Calculated properties

Q: What does PBEsol give for Si: the Si(001) surface with 1 As, 1 P and 3 H added, structure 232ae2?
A: The E − E_initial is 0.12 eV.